vdW-DF3-opt2 predicts that Sb-site Nb (Nb_Sb) (6-fold site) in YSb₄Te₇ (space group No. 164) (1 out of 12) has a density of electronic states g(E) within roughly 0.4 eV on either side of the Fermi level of 0.582 states/eV per atom.
DFT (r2SCAN) predicts that the (0 1 0) face of barium nickel tetrafluoride (space group No. 36) (slab thickness = 14.4 Å) has a γ_surf of 0.36 J/m^2.
DFT (r2SCAN) predicts that Cl-site F (F_Cl) in a sheet of OsO₂Cl₂ (1 out of 8) (remark: doubtful: the cells may be in different spin or electronic states, so their differences needn't come from the stated change) has a density of electronic states g(E) within roughly 0.4 eV on either side of the Fermi level of 0.502 states/eV per atom and a total magnetization of the cell of 3.559 Bohr magnetons.
DFT-PBEsol predicts that a slab model of the (10-10) surface of Sc₂FeCo₃ (film thickness ~8 Å, plane indexed on the ordered lattice, Zr replacing the outermost Sc atoms) has an avg. NN distance r_NN of 2.477 Å, a distance between the outermost atomic planes of 7.036 Å and a nearest-neighbor distance between a substituted site and the rest of the film of 2.704 Å.
hybrid DFT (HSE06) predicts that In₅As₃PSb (space group No. 1) (remark: doubtful: it includes the strain energy of another functional's geometry) has a ΔH_mix relative to In₅As₄Sb (I-4) and In₅P₄Sb (I-4) of 1.084 meV/atom.
DFT (r2SCAN) predicts that the (11-20) face of Pb₃CdTe₄ (space group No. 166) (slab thickness = 11.2 Å) has an ionization potential (IP) of 4.93 eV.
rVV10 gives a neutral O monovacancy (V_O) (site 3 of 4) in GeNO₂ (space group No. 6) (32-atom supercell) a calculated widest DOS gap near the Fermi level E_F of 2.110 eV and a calculated energy separation between the highest filled and lowest empty states of 2.110 eV.
hybrid DFT (HSE06) gives the (101) surface of La5Ag4Cu (space group P4/mmm) (7.2 Å film) a density of electronic states g(E) within roughly 0.2 eV on either side of the Fermi level of 0.859 states/eV per atom.
r2SCAN+SOC gives Ag substituting for Mo (11-fold site) in MoAl4 (space group Cm) (1 in 6) a density of electronic states g(E) within roughly 0.4 eV on either side of the Fermi level of 0.237 states/eV per atom.
DFT (r2SCAN) predicts that a neutral Ta vacancy in Ta2CrFe (space group Fm-3m) (32-atom cell) (remark: doubtful) has a total magnetization of the cell of 19.63 Bohr magnetons.
PBEsol+DMFT gives Al-site Ga (Ga_Al) in manganese aluminum (space group No. 123) (5% Ga substitution) a largest long-lived d-shell local moment in the paramagnetic state of 2.291 Bohr magnetons and a largest instantaneous d-shell moment m_inst of 2.784 Bohr magnetons.
LC-ωPBE gives Li₅NbO₅ (space group No. 15) a calculated widest DOS gap near the Fermi level E_F of 10.76 eV and a calculated energy separation between the highest filled and lowest empty states of 10.76 eV.